Calculated properties

We ran r2SCAN shifted to the HSE06 gap on NaTeF6 (#149) and found that its refractive index n (λ → ∞) is 1.57, its optical dielectric constant is 2.48, its 589 nm refractive index is 1.30, its long-wavelength birefringence is 0.038, its 589 nm birefringence is 0.153 and its photon energy hν at the 1 per micron onset of direct absorption is 1.81 eV.
We ran r2SCAN+U+rVV10 shifted to the HSE06 gap on Tl2Ni(SeO3)2 (C2/m) and found that its refractive index n (λ → ∞) is 2.05, its optical dielectric constant is 4.19, its 589 nm refractive index is 2.12, its long-wavelength birefringence is 0.128, its 589 nm birefringence is 0.132 and its photon energy hν at the 1 per micron onset of direct absorption is 2.86 eV.
We ran r2SCAN+rVV10 shifted to the HSE06 gap on Cs2Sc2UTe6 (cesium scandium uranium telluride) (#12) and found that its refractive index n (λ → ∞) is 2.49, its optical dielectric constant is 6.23, its 589 nm refractive index is 2.74, its long-wavelength birefringence is 0.274, its 589 nm birefringence is 0.483 and its photon energy hν at the 1 per micron onset of direct absorption is 1.90 eV.
We ran r2SCAN+rVV10 shifted to the HSE06 gap on C46H26Cl6 (#2) and found that its refractive index n (λ → ∞) is 3.22.